{"formula": "ZrN", "sg": "Fm-3m", "case": "in tension along [110], other stresses relaxed", "xc": "r2SCAN", "remark": "past the first instability in r2SCAN", "transverse strain ε_[001] under an applied tensile strain of 37.5% [%]": -6.2, "transverse strain ε_[001] under an applied tensile strain of 40% [%]": -6.5, "transverse strain ε_[001] under an applied tensile strain of 42.5% [%]": -6.8, "transverse strain ε_[001] under an applied tensile strain of 45% [%]": -7.1}
{"formula": "TiSi2", "sg": "Cmcm", "case": "C49 structure, axes a < c < b, in tension along [100], other stresses relaxed", "xc": "r2SCAN", "remark": "past the first instability in r2SCAN", "transverse strain ε_[010] under an applied tensile strain of 15% [%]": -3.2, "transverse strain ε_[010] under an applied tensile strain of 17.5% [%]": -4.4, "transverse strain ε_[010] under an applied tensile strain of 20% [%]": -5.6, "transverse strain ε_[010] under an applied tensile strain of 22.5% [%]": -7.1}
{"formula": "Ru", "sg": "No. 194", "case": "periodically ordered alloy containing 1 Cu_Ru per 16 Ru lattice sites, neutral Ru15Cu cell of symmetry P-6m2, in tension along [0001], other stresses relaxed", "xc": "r2SCAN", "remark": "run without spin, though a magnetic state lies lower at the highest stress", "transverse strain ε_[2-1-10] under an applied tensile strain of 1% [%]": -0.2, "transverse strain ε_[2-1-10] under an applied tensile strain of 2.5% [%]": -0.6, "transverse strain ε_[2-1-10] under an applied tensile strain of 5% [%]": -1.1, "transverse strain ε_[2-1-10] under an applied tensile strain of 7.5% [%]": -1.5, "transverse strain ε_[2-1-10] under an applied tensile strain of 8.8% [%]": -1.7, "transverse strain ε_[2-1-10] under an applied tensile strain of 10% [%]": -2.0}
{"formula": "AlAs", "sg": "No. 216", "case": "in compression along [110], other stresses relaxed", "xc": "r2SCAN", "strain perpendicular to both the compression axis and [001] at 12% axial shortening [%]": 0.3}